[r2SCAN shifted to the HSE06 gap + SOC] monoclinic Bi3Se2S2Cl [C2/m, #12]: calculated excess of the optical onset over the energy gap = 0.39 eV, photon energy hν at the 10 per micron onset of direct absorption = 1.15 eV, direct optical absorption coefficient α at λ = 589 nm = 35 per μm, ideal solar conversion efficiency of a 0.5 micron thick PV cell without phonon-assisted absorption = 5.7 %
[DFT (r2SCAN)] hexagonal yttrium magnesium platinum silicide Y3Mg3PtSi2 [P-62m, #189] (remark: metallic, and in good metals electrons carry most of the heat): electronic thermal conductivity from the Wiedemann–Franz law at 300 K = 16 W/mK, bulk modulus divided by modulus of rigidity = 1.44, longitudinal wave speed cL = 5.53 km s⁻¹, transverse elastic wave velocity vt = 3.32 km s⁻¹, Debye velocity = 3.67 km s⁻¹, θD = 394 K, minimal lattice thermal conductivity (k_min) = 0.88 W/mK
[DFT (r2SCAN)] rhombohedral Sr-Ca-Au compound Sr2Ca2Au3 [R-3m, #166]: absorptive part of the interband relative permittivity at 0.5 eV = 72, absorptive part of the interband relative permittivity at 0.75 eV = 59, absorptive part of the interband relative permittivity at 1 eV = 32, absorptive part of the interband relative permittivity at 1.25 eV = 18, absorptive part of the interband relative permittivity at 1.5 eV = 16, absorptive part of the interband relative permittivity at 2 eV = 4.5
[DFT (r2SCAN)] tetragonal iridium zinc germanide Ir2ZnGe [P4/mmm, #123]: electronic density of states at the Fermi level N(EF) = 0.31 per eV per atom
[r2SCAN+rVV10] Tl3Nd2DyTe6 [C2/m]: thallium 6s occupation number per atom = 1.9, occupied Tl 6s band centre relative to the VBM = -5.34 eV, thallium 6p occupation number per atom = 1.0, neodymium 5d occupation number per atom = 1.9, dysprosium 5d occupation number per atom = 1.9, tellurium 5s occupation number per atom = 1.7
[r2SCAN+U] Ba2MgFe2B2P4O18 [P-1]: distance between the nearest boron and oxygen atoms = 1.39 Å, distance between the nearest phosphorus and oxygen atoms = 1.50 Å, distance between the nearest magnesium and oxygen atoms = 1.94 Å, distance between the nearest iron and oxygen atoms = 1.97 Å, distance between the nearest barium and oxygen atoms = 2.72 Å
[r2SCAN+rVV10] rhombohedral calcium cadmium bromide Ca3CdBr8 [R-3m, #166]: average Bader volume per Ca atom = 13.5 Å3, average Bader volume per Cd atom = 17.8 Å3, average Bader volume per Br atom = 39.2 Å3
[DFT (r2SCAN)] trigonal barium calcium osmium oxide Ba3CaOs2O9 [P-3m1, #164]: me* (∥ ab) = 1.6 m₀, electron effective mass along the c axis = 2.0 m₀
[DFT (r2SCAN)] Ta5W [Cmmm]: elastic constant C11 = 316 GPa, elastic constant C12 = 162 GPa, elastic constant C13 = 179 GPa, elastic constant C22 = 303 GPa, elastic constant C23 = 179 GPa, elastic constant C33 = 299 GPa
[r2SCAN+rVV10 shifted to the HSE06 gap] monoclinic NH4ZrF5·H2O [P21/c, #14]: refractive index in the long-wavelength limit = 1.50, electronic part of the relative permittivity (εel) = 2.24, refractive index n (λ = 589 nm) = 1.51, zero-frequency electronic birefringence Δn(0) = 0.037, double refraction for 589 nm light = 0.038, Abbe's number = 83
[r2SCAN+rVV10 shifted to the HSE06 gap] trigonal rubidium gold selenide RbAu3Se2 [P-3m1, #164]: ordinary refractive index at 589 nm = 3.07, c-axis refractive index at 589 nm = 2.76
[DFT (r2SCAN)] TiTaMo4 [Cmmm]: Mo–Mo nearest-neighbor distance = 2.68 Å, distance between the nearest tantalum and molybdenum atoms = 2.78 Å, distance between the nearest titanium and molybdenum atoms = 2.78 Å
[hybrid DFT (HSE06)] monoclinic lithium scandium uranium selenide Li3ScU2Se6 [C2/m, #12]: calculated minimum direct band gap = 0.66 eV
[r2SCAN + SOC] orthorhombic silver niobium fluoride AgNb2F11 [Ibam, #72]: spin splitting of the valence band = 0.00 meV, spin-splitting coefficient αVB = 0.00 eV Å, spin-splitting energy ΔE (CB) = 0.00 meV, spin-splitting parameter α of the conduction band = 0.00 eV Å
[DFT (r2SCAN)] TiNb2In [P4/mmm]: Ti 3d PDOS at EF (states/eV/Ti atom) = 1.51, Nb 4d PDOS at EF (states/eV/Nb atom) = 1.09, In 5s PDOS at EF (states/eV/In atom) = 0.028, In 5p PDOS at EF (states/eV/In atom) = 0.28
[r2SCAN+rVV10] monoclinic CeRb3Sb2Te6 [C2/m, #12]: distance between the nearest antimony and tellurium atoms = 3.10 Å, distance between the nearest cerium and tellurium atoms = 3.20 Å, distance between the nearest rubidium and tellurium atoms = 3.59 Å